Computed values

ordered Hf0.25Zr0.25Ti0.5N in I-4m2 | PBEsol (remark: without LO-TO splitting) | ω_max(Γ): 578 cm⁻¹